Calculated properties

| Compound | Space group | Case | Theory | Remark | E_surf [J/m^2] |
|---|---|---|---|---|---|
| Co4PdAl5 | P4/mmm | (110) surface, 4.0 Å film | r2SCAN | - | 2.3 |
| Sc5In2Al | I4/mmm | (100) surface, 8.9 Å film | HISS | doubtful: it includes the strain energy of another functional's geometry | 1.2 |